DFT results

* bare Ru(0001) surface, reaction HfCp(NMe2)3 → C11H22HfN3* + H* (by C-H scission; HfCp(NMe2)3 = (cyclopentadienyl)tris(dimethylamido)hafnium) at a full inhibitor layer of butanoic acid (bound by nPrCOOH → C4H7O2* + ½ H2; 6.3 per nm²), less one molecule per cell,, 1.57 nm² cell: optB88-vdW//r2SCAN+rVV10 (remark: not checked against measurements; from a constrained structure, not a true saddle) transition-state energy (relative to the separated reactants) 4.69 eV, activation barrier (from the adsorbed state) 5.52 eV, shift of the transition-state energy by the inhibitor (inhibited less uninhibited surface, each at its best site) 6.86 eV
* amorphous MoO3 with 4.1 OH per nm² (a model of molybdenum's native oxide), reaction O-H* + MoO2Cl2 → O-MoO2Cl* + HCl at a full inhibitor layer of (dimethylamino)trimethylsilane (bound by SiMe3(NMe2) + H* → SiC3H9* + C2H7N; 2.7 per nm²), less one molecule per cell,, 1.46 nm² cell: HSE06-D3(BJ)//r2SCAN+rVV10 (remark: not checked against measurements; from a constrained structure, not a true saddle; one patch of a glass that a learned potential made) transition-state energy (relative to the separated reactants) -0.26 eV, activation barrier (from the adsorbed state) 0.74 eV, shift of the transition-state energy by the inhibitor (inhibited less uninhibited surface, each at its best site) -0.52 eV
* bare Cu(111) surface, reaction Hf(NMe2)4 → Hf(NMe2)3* + NMe2* (Hf(NMe2)4 = tetrakis(dimethylamido)hafnium) at a full inhibitor layer of acetylacetone (enol) (bound by Hacac → C5H7O2* + ½ H2; 2.7 per nm²), less one molecule per cell,, 1.48 nm² cell: r2SCAN+rVV10 (remark: not checked against measurements; the inhibitors move aside, over an unknown barrier) transition-state energy (relative to the separated reactants) -0.23 eV, activation barrier (from the adsorbed state) 1.04 eV, reaction energy (from the separated reactants to the adsorbed products) -0.27 eV
* amorphous SiO2 with 4.1 OH per nm², reaction O-H* + HfCp2Cl2 → O-Hf(C5H5)2Cl* + HCl (HfCp2Cl2 = dichlorobis(cyclopentadienyl)hafnium) at a full inhibitor layer of (dimethylamino)trimethylsilane (bound by SiMe3(NMe2) + H* → SiC3H9* + C2H7N; 2.8 per nm²), less one molecule per cell,, 1.45 nm² cell: r2SCAN+rVV10 (remark: not checked against measurements; one patch of a glass that a learned potential made; the slab has a lower form) transition-state energy (relative to the separated reactants) 0.69 eV, activation barrier (from the adsorbed state) 1.53 eV, shift of the transition-state energy by the inhibitor (inhibited less uninhibited surface, each at its best site) 1.13 eV, reaction energy (from the separated reactants to the adsorbed products) 0.63 eV, reaction energy (from the separated reactants to the separated products) 1.01 eV
* bare amorphous Al2O3, reaction O-[C4H12NSi]* + HfCl4 → O-HfCl3* + [C4H12NSi]Cl* at a full inhibitor layer of (dimethylamino)trimethylsilane (bound by SiMe3(NMe2) → SiC4H12N* + CH3*; 0.9 per nm²), 1.11 nm² cell: optB88-vdW//r2SCAN+rVV10 (remark: not checked against measurements; from a constrained structure, not a true saddle; one patch of a glass that a learned potential made) transition-state energy (relative to the separated reactants) 0.04 eV, activation barrier (from the adsorbed state) 2.40 eV
* amorphous Si3N4 with surface densities of 4.3 NH2 and 4.3 NH per nm², reaction Ru(tmm)(CO)3 → Ru(tmm)(CO)2* + CO (Ru(tmm)(CO)3 = tricarbonyl(trimethylenemethane)ruthenium) at a full inhibitor layer of benzotriazole (bound by benzotriazole + NH2* → C6H4N3* + NH3; 3.4 per nm²), 1.16 nm² cell: optB88-vdW//r2SCAN+rVV10 (remark: not checked against measurements; from a constrained structure, not a true saddle; its edge-sharing tetrahedra may be unusually reactive; one patch of a glass that a learned potential made; the slab has a lower form) transition-state energy (relative to the separated reactants) 2.81 eV, activation barrier (from the adsorbed state) 3.59 eV, shift of the transition-state energy by the inhibitor (inhibited less uninhibited surface, each at its best site) 2.10 eV
* a-HfO2 with a surface OH coverage of 6.7 per nm², reaction SiMe2(nBu)(NMe2) → SiMe2(nBu)* + NMe2* (SiMe2(nBu)(NMe2) = butyl(dimethylamino)dimethylsilane), 1.19 nm² cell: ωB97M-V//r2SCAN+rVV10 (remark: r2SCAN+rVV10 missed its lab check on barriers; a lower path may exist; one patch of a glass that a learned potential made) transition-state energy (relative to the separated reactants) 0.19 eV
* Si(100)-(2×1):H with one H per dimer atom, reaction Si-H* + MoOF4 → Si-(MoOF4·H)*, 1.18 nm² cell: rev-vdW-DF2//r2SCAN+rVV10 (remark: r2SCAN+rVV10 missed its lab check on barriers) transition-state energy (relative to the separated reactants) 0.64 eV